Computed values

Q: What does r2SCAN+rVV10 give for rhombohedral Th2La3C3 (R-3m)?
A: The energy of formation is -0.27 eV per atom.